Calculated properties

Crystal & Symmetry & Theory & Highest polar longitudinal frequency [cm-1] \\
\hline
BiLuO3 & No. 15 & r²SCAN & 605 \\